First-principles data

Calculations on Ni substituting for Ti (6-fold site) in TiO (P-62m) (1 in 18) with r2SCAN (remark: doubtful: a label or description may not fit the structure that was computed) yield a mean distance from the doped site to its 6 nearest neighbours of 2.192 Å.
Calculations on Se substituting for S in rock-salt ScS (Fm-3m) (3.7% Se) with r2SCAN (remark: doubtful: the k-mesh, or the interpolation on it, may be too coarse) yield a mean distance from the doped site to its 6 nearest neighbours of 2.708 Å.
With HSE06, we obtain for Nb-site Y (YNb) in ilmenite-type lithium niobate (1 out of 8) a mean distance from the doped site to its 6 nearest neighbours of 2.259 Å.
Calculations on Cr substituting for W in delta-WN (P-6m2) (1 in 18) with r2SCAN (remark: doubtful: the cell may not be fully relaxed) yield a mean distance from the doped site to its 6 nearest neighbours of 2.227 Å.
With r2SCAN, we obtain for Ge-site B (BGe) in TiGeO4 (I41md) (1 out of 8) (remark: doubtful: a label or description may not fit the structure that was computed) a mean distance from the doped site to its 6 nearest neighbours of 1.963 Å.
With r²SCAN+rVV10, we obtain for Sn substituting for Ge (site 1 of 2) in Ge3Te4 (R-3m) (1 in 12) a mean distance from the doped site to its 6 nearest neighbours of 2.958 Å.
With r2SCAN, we obtain for Re substituting for Ni in 2H-BaNiO3 (P63/mmc) (1 in 6) (remark: doubtful) a mean distance from the doped site to its 6 nearest neighbours of 1.895 Å.
With r2SCAN, we obtain for O-site Cl (ClO) in antiperovskite rubidium auride oxide (Pm-3m) (1 out of 7) a mean distance from the doped site to its 6 nearest neighbours of 3.158 Å and a change in volume per atom of 3.767 %.
With r2SCAN, we obtain for Cd substituting for In in ScInS2 (R-3m) (1 in 7) (remark: doubtful: the cell's symmetry or starting geometry may have kept it from a lower structure) a mean distance from the doped site to its 6 nearest neighbours of 3.090 Å.
Calculations on Sb-site Pb (PbSb) in silver antimony telluride (AgSbTe2) (I41/amd) (1 out of 8) with r2SCAN yield a mean distance from the doped site to its 6 nearest neighbours of 3.189 Å and a change in volume per atom of 0.174 %.
Calculations on Ga substituting for Pb (next to 3 S and 3 Te) in Pb7S2Te5 (P-1) (1 in 14) with r2SCAN (remark: doubtful: the result may have an error that comes from the set-up or the analysis) yield a mean distance from the doped site to its 6 nearest neighbours of 2.945 Å.
Calculations on Hf-site Nb (NbHf) in MnHfF6 (R-3) (1 out of 4) with r2SCAN yield a mean distance from the doped site to its 6 nearest neighbours of 1.988 Å.
Calculations on Li-site Na (NaLi) in LiWF6 (Fm-3m) (1 out of 4) with r2SCAN yield a mean distance from the doped site to its 6 nearest neighbours of 2.201 Å.
With PBEsol, we obtain for In-site Zn (ZnIn) (site 2 of 2) in RbScIn2Cl6 (R3) (1 out of 6) a mean distance from the doped site to its 6 nearest neighbours of 2.915 Å and a change in volume per atom of -5.206 %.
With r2SCAN, we obtain for Te substituting for In in In2Si2O7 (C2/m) (1 in 10) (remark: doubtful: a missing or small moment may come from starting with too little spin, or none) a mean distance from the doped site to its 6 nearest neighbours of 2.364 Å.
With r2SCAN, we obtain for Tl-site In (InTl) (next to 3 F and 3 O) in Tl3TeO3F3 (R3) (1 out of 9) a mean distance from the doped site to its 6 nearest neighbours of 2.320 Å and a change in volume per atom of -5.446 %.
Calculations on In substituting for W (site 2 of 2) in monoclinic WO3 (P21/c) (1 in 8) with PBEsol (remark: doubtful: the cells may differ in a second way, such as a distortion that only some of them made, so their differences needn't come from the stated change) yield a mean distance from the doped site to its 6 nearest neighbours of 2.082 Å.
With r2SCAN, we obtain for As-site Ge (GeAs) in Ba4As (Pm-3m) (x_Ge = 12.5%) a mean distance from the doped site to its 6 nearest neighbours of 3.299 Å.
With PBEsol, we obtain for Te-site Sb (SbTe) (site 4 of 4) in Ge7S2SeTe4 (Cm) (1 out of 12) a mean distance from the doped site to its 6 nearest neighbours of 2.871 Å.
Calculations on Ta substituting for Ba in trigonal BaSi2 (P-3m1) (11.1% Ta) with r2SCAN yield a mean distance from the doped site to its 6 nearest neighbours of 2.756 Å and a change in volume per atom of -3.356 %.
Calculations on Ca-site Ag (AgCa) in a sheet of CaMgSbI (1 out of 8) with PBEsol (remark: doubtful: a label or description may not fit the structure that was computed) yield a mean distance from the doped site to its 6 nearest neighbours of 2.863 Å.
Calculations on Sn substituting for Nb in NbVO5 (C2/m) (1 in 6) with r²SCAN+D3(BJ) yield a mean distance from the doped site to its 6 nearest neighbours of 2.039 Å and a change in volume per atom of 2.143 %.
With r2SCAN, we obtain for N-site H (HN) in θ-tantalum nitride (x_H = 25%) (remark: doubtful: the cells may differ in a second way, such as a distortion that only some of them made, so their differences needn't come from the stated change) a mean distance from the doped site to its 6 nearest neighbours of 2.257 Å.
With r2SCAN, we obtain for Cs substituting for K in KBa2O6I (R-3) (1 in 4) a mean distance from the doped site to its 6 nearest neighbours of 2.912 Å and a change in volume per atom of 3.779 %.
Calculations on Nb-site vanadium in Rb2NbCl6 (Fm-3m) (1 out of 4) with r2SCAN (remark: doubtful: the run may have ended in a false, metastable or unconverged electronic or spin state) yield a mean distance from the doped site to its 6 nearest neighbours of 2.401 Å.
Calculations on Cd-site Ga (GaCd) (site 1 of 2) in CdSbO3 (R3) (1 out of 8) with PBEsol yield a mean distance from the doped site to its 6 nearest neighbours of 2.081 Å and a change in volume per atom of -1.937 %.
Calculations on Sc-site Re (ReSc) in rock-salt scandium monoselenide (x_Re = 12.5%) with r2SCAN yield a mean distance from the doped site to its 6 nearest neighbours of 2.607 Å and a change in volume per atom of 3.364 %.
With r2SCAN, we obtain for Sr-site Mg (MgSr) in SrRu2O6 (P-31m) (x_Mg = 12.5%) (remark: doubtful: the result may have an error that comes from the set-up or the analysis) a mean distance from the doped site to its 6 nearest neighbours of 2.353 Å.
With r2SCAN, we obtain for In-site Zn (ZnIn) in Tl3In2I5 (C2/m) (1 out of 6) a mean distance from the doped site to its 6 nearest neighbours of 3.206 Å and a change in volume per atom of -2.371 %.
Calculations on N-site P (PN) in Nb8CN4 (P4/mmm) (x_P = 25%) with r2SCAN yield a mean distance from the doped site to its 6 nearest neighbours of 2.684 Å and a change in volume per atom of 9.945 %.
With PBEsol, we obtain for Ti substituting for In in rock-salt InAs (Fm-3m) (1 in 16) (remark: doubtful: a label or description may not fit the structure that was computed) a mean distance from the doped site to its 6 nearest neighbours of 2.612 Å.
With r2SCAN, we obtain for Os-site Ir (IrOs) in Li4OsH6 (R-3c) (1 out of 4) a mean distance from the doped site to its 6 nearest neighbours of 1.690 Å.